formula; space group; case; theory; remark; result
Heusler TaNi₂Al(110) surface; -; slab thickness = 10.5 Å; HSE06; -; mean density of states in a window of roughly ±0.2 eV centred on EF 0.349 states/eV per atom
AuAg3In; R3m; -; r2SCAN+SOC; -; mean density of states in a window of roughly ±0.2 eV centred on EF 0.275 states/eV per atom
HfTaVC₂; No. 160; -; PBEsol; -; mean density of states in a window of roughly ±0.2 eV centred on EF 0.448 states/eV per atom
Hf3Zn2; P4/mmm; (101) surface, 12.7 Å film; HSE06; -; mean density of states in a window of roughly ±0.2 eV centred on EF 0.583 states/eV per atom
Ca₂MgIn₆(11-20) surface; No. 164; slab thickness = 9.6 Å; HSE06; -; mean density of states in a window of roughly ±0.2 eV centred on EF 0.460 states/eV per atom
HfNbCoSi₂(010) surface; No. 12; slab thickness = 7.6 Å; HSE06; -; mean density of states in a window of roughly ±0.2 eV centred on EF 0.422 states/eV per atom
Mg₅ZnGa₆(001) surface; No. 71; slab thickness = 19.0 Å; LDA; -; mean density of states in a window of roughly ±0.2 eV centred on EF 0.382 states/eV per atom
Hf4AuZnC2; P-6m2; -; r2SCAN+SOC; -; mean density of states in a window of roughly ±0.2 eV centred on EF 0.531 states/eV per atom
ScTiIr(10-10) surface; No. 189; slab thickness = 9.4 Å; LDA; -; mean density of states in a window of roughly ±0.2 eV centred on EF 1.319 states/eV per atom
HfIr₅Al₄; No. 123; -; HSE06; -; mean density of states in a window of roughly ±0.2 eV centred on EF 0.137 states/eV per atom
IrCo₄Ni₃(11-20) surface; No. 156; slab thickness = 5.1 Å; HSE12s; doubtful: the cells may be in different spin or electronic states, so their differences needn't come from the stated change; "mean density of states in a window of roughly ±0.2 eV centred on EF 0.225 states/eV per atom; spin polarisation near the Fermi level 40.08 %; largest local spin magnetic moment μ_spin 2.421 μB"
CrAu₈Ag₂(010) surface; No. 2; slab thickness = 9.8 Å; HSE06; "not the ground state; doubtful"; mean density of states in a window of roughly ±0.2 eV centred on EF 0.216 states/eV per atom